DFT results

We ran r2SCAN+rVV10 with HSE06 band edges on the palladium(001)–quartz-type germanium dioxide (0001) interface and found that its n-type Schottky barrier height is 0.533 eV.